Simulation summary

r2SCAN predicts that an H atom (of a hydroxyl; nearest O at 0.980 and 1.90 Å; its O has Ga at 1.89 Å (which has 4 O), Zn at 2.14 Å (4 O), Zn at 2.43 Å (4 O)) at interstitial H (charge -1; as a hydroxyl; nearest metals Ga at 2.3 Å, Ga at 2.4 Å, Ga at 2.7 Å, Zn at 2.7 Å and Zn at 2.7 Å) in InGaZnO4 in the amorphous phase (remark: such values missed their lab check, which had only other elements; a learned potential made the glass; the structure isn't a minimum in HSE06; it may ionize in a larger cell; metals trap two of the electrons, and in HSE06 such forms are almost never as stable as charge +1; includes a lasting rearrangement of the glass) has a C_Q (e²qQ/h) of ²H of 0.251 MHz and an asymmetry parameter η of the electric field gradient tensor of 0.08. r2SCAN+rVV10 gives the reaction B-O + HF → B-F + H-O of one molecule with one B-O bond in BPSG oxide with atomic ratios B/Si = 3/14 and P/Si = 2/14 (simulation cell Si28B6P4O75) (for one 1.37 Å B–O bond chosen for a low-energy transition state, attacked B bonded to 3 O, leaving O bonded to 1 B and 1 Si with a bond angle of 127°) (remark: not checked against measurements; the glass is a bond-switching model) a pre-reactive complex energy relative to the separated reactants (free molecule and empty glass) of -0.47 eV. TASK predicts that oxygen vacancy near the a-Al2O3/a-SiO2 interface (z = 4.4 Å into a-Al2O3 (z = 0 at interface 1), bonding neighbors: 3 Al) (remark: one site in one model; not converged with the cell's size; a lower structure may be missing; the same calculation in HSE06 missed its lab check) has a thermodynamic transition level ε(+2/0) relative to the valence band maximum of amorphous Al2O3 of 3.22 eV. CCSD(T)//ωB97X-D3(BJ) gives the gas-phase dissociative electron attachment e⁻ + GeH2Et2 → GeHEt2⁻ + H (remark: not checked against measurements) a thermochemical threshold Eth(0 K) of 2.27 eV. r2SCAN ΔSCF on r2SCAN+rVV10 geometries gives a surface O atom (bonded to Si, and to W of the adsorbate; 0.4 Å below the adsorbate-free surface's top heavy atom; one of 2 alike) beside the adsorbed product of the step O-H* + O-WF5* → (O)2WF4* + HF (earlier: WF6 binds at O-H and loses F as HF) on a-SiO2 (4.1 OH/nm²) (adsorbed at an areal density of 0.69/nm²) (remark: its lab check passed, but had no case like this; one small patch, and a learned potential made the glass; the surface is metastable, as it has a lower form; the product may have lower forms) an O 1s core-level binding energy (CLBE, from the surface's pre-adsorption vacuum level, aligned to one measured peak) of 538.14 eV, an O 1s core-level shift with respect to the substrate line of -0.06 eV, an O 1s core-level shift excluding final-state screening, relative to the same line of the substrate of 0.70 eV and a final-state component of the O 1s CLS (referenced to the substrate line) of -0.76 eV. LAK on r2SCAN geometries gives an O atom (bonded to 2 Ga and 2 Zn at 1.83 to 2.21 Å) in amorphous oxide with a metal composition of In:Ga:Zn = 1:3:6 (pristine, quenched model 2) (remark: such values missed their lab check; a learned potential made the glass) a ¹⁷O quadrupolar coupling constant C_Q of -2.94 MHz. rev-vdW-DF2 gives Mo(PhEt) adsorbed on Mo(110) (PhEt: ethylbenzene) (remark: this method missed its lab check) a formation energy referenced to solid Mo and gas-phase CH4 and H2 of 5.95 eV. BEEF-vdW on rescaled rev-vdW-DF2 geometries predicts that a single antimony atom substituted into the titanium lattice 4.5 Å beneath the (0001) face (remark: the same calculation in rev-vdW-DF2 missed its lab check on pure metals; magnetic, but relaxed without spin) has a ΔE for host + SbH3(g) → host with Sb in place of one Ti + 3/2 H2(g) + Ti(s) of -2.55 eV. HSE06 on r2SCAN geometries predicts that an O atom (neighbours Ga at 1.86 Å (which has 3 O), Ga at 1.89 Å (4 O), Zn at 2.02 Å (4 O); 3.23 Å from the defect) at an O vacancy holding one H (charge 0; as H on metal; the missing O was bonded to 2 Ga and 1 Zn; nearest metals Zn at 1.8 Å, Ga at 1.9 Å, Ga at 2.1 Å, Zn at 3.4 Å and Ga at 3.5 Å) in amorphous gallium zinc oxide with an atomic Ga:Zn ratio of 1:1 (remark: a learned potential made the glass; this form is never the stable one in HSE06) has a site-projected s spin magnetisation (PAW sphere) of 0.006 electrons and a p-orbital spin population in the atom's PAW sphere of 0.043 electrons. r2SCAN+rVV10 predicts that the etch step (*Ge)(*GeH)(*Si)Si(OH) + H2O(g) → (*Ge)(*GeH)Si(OH)2 + *SiH (H2O breaking the Si-Si back bond) on dimer-reconstructed (100) face of Si0.5Ge0.5 with OH bound to each dimer's silicon atom and H to its germanium partner, alternating sides along the row (silicon atom with starting bonds of 1.66 Å to oxygen, 2.36 Å to silicon and 2.40 and 2.47 Å to germanium, losing the 2.36 Å bond, 1.22 nm² simulation cell) (remark: one random arrangement of the alloy) has a zero-point vibrational energy (ZPVE) correction to the barrier height from the adsorbed state of -0.06 eV, a zero-point vibrational energy (ZPVE) contribution to the transition state energy relative to isolated reactants of 0.06 eV, a ZPE correction to the reactant adsorption energy of 0.12 eV and a ZPE correction to the reaction energy (separated reactants → product) of 0.04 eV. r2SCAN+rVV10 gives Sc-substituted wurtzite AlN (8.33% cation-site substitution) ((0001) film, -3% epitaxial strain, one Al44Sc4N48 SQS supercell) (remark: not checked against measurements) a longitudinal sound velocity v33^D of 11.20 km s⁻¹. LAK on r2SCAN geometries predicts that Cl-doped β-Ga2O3 (C2/m, 1.11% of O sites substituted, 6.3×10²⁰ cm⁻³) (periodic array of neutral dopants, site beside 3 Ga (1 of them tetrahedral), at the undoped r2SCAN lattice, no spin-orbit coupling) (remark: not checked against measurements) has a Fermi energy measured from the bottom of the conduction band in the dopant-free host with as many added electrons and a uniform neutralizing background of 0.820 eV.